Simulation summary

crystal & method & remark & bond dissociation energy at 0 K [eV] \\
\hline
gas-phase dissociation SnMe2Et → SnMeEt + CH3 & B2GP-PLYP-D3(BJ)//ωB97X-D3(BJ) & not checked against measurements & 1.59 \\
the gas-phase dissociation WCl4Br → WCl4 + Br & r2SCAN-D4//ωB97X-D3(BJ) & not checked against measurements & 2.32 \\
the gas-phase dissociation TiCl(NH2) → Ti(NH2) + Cl & B2GP-PLYP-D3(BJ)//ωB97X-D3(BJ) & not checked against measurements & 5.10 \\
gas-phase dissociation SnMe3Cl → SnMe3 + Cl & PBE0-D3(BJ)//ωB97X-D3(BJ) & not checked against measurements & 4.23 \\